{"compound": "Hf2ZrN", "space_group": "#65", "method": "r2SCAN", "atomic volume [Å³/atom]": 17.7}
{"compound": "Rb2TeBr2Cl2I2", "space_group": "#12", "method": "HSE06", "ΔH_f [eV per atom]": -1.13}
{"compound": "Pt5Ni4", "space_group": "#139", "method": "PBEsol", "net magnetization [Bohr magnetons per atom]": 0.47}
{"compound": "Mg2RuGa", "space_group": "#194", "system": "(10-10) facet, t_film = 7.5 Å", "method": "HSE06", "remark": "doubtful: it includes the strain energy of another functional's geometry", "E_surf [J m-2]": 1.48}
{"compound": "C8N4H24BrCl", "space_group": "#4", "method": "LDA", "remark": "doubtful: it includes the strain energy of another functional's geometry", "enthalpy of mixing ΔH_mix from the P21/c end members C4N2H12Br and C4N2H12Cl [meV atom⁻¹]": 0.381}
{"compound": "α-osmium tetraphosphide", "system": "cobalt substituting for osmium, substituted fraction x = 1/6", "method": "EV93", "remark": "doubtful", "M_tot per cell [Bohr magnetons]": 0.495, "largest on-site spin moment [Bohr magnetons]": 0.310}
{"compound": "Sr2CaPbSe4", "space_group": "P2/m", "system": "Al substituting for Pb, 1 in 4", "method": "HSE06", "remark": "doubtful: a hybrid seldom loses a moment, so this one has probably kept a false state from its start", "theoretical largest energy gap near the Fermi level [eV]": 1.778, "theoretical HOMO-LUMO gap [eV]": 0.000, "M_tot per cell [Bohr magnetons]": 0.000, "largest on-site spin moment [Bohr magnetons]": 0.000}
{"compound": "IrCu2", "space_group": "#164", "system": "palladium substituting for copper, substituted fraction x = 1/18", "method": "r2SCAN", "lattice constant a [Å]": 2.645, "c [Å]": 6.350, "mean dopant–neighbour distance over the 12 closest atoms [Å]": 2.647, "per-atom volume change ΔV/V_0 [%]": 0.957}
{"compound": "Co6CuAg", "space_group": "#25", "method": "PBEsol", "ΔH_f [eV per atom]": 0.23}
{"compound": "Ca3YAl8", "space_group": "#156", "system": "tin substituting for aluminum (site 3 of 4), substituted fraction x = 1/24", "method": "HSE06", "remark": "doubtful: it includes the strain energy of another functional's geometry", "substitution energy [eV]": -0.09}
{"compound": "D03 Fe3Ge", "system": "(110) facet, t_film = 4.0 Å", "method": "HSE06", "net magnetization [Bohr magnetons per atom]": 2.30}
{"compound": "BaPbNb2O6", "space_group": "#123", "method": "PBEsol+DMFT", "maximum PM-phase persistent d-shell moment [Bohr magnetons]": 0.207, "max. instantaneous d moment [Bohr magnetons]": 1.490, "quasiparticle mass renormalisation": 1.241}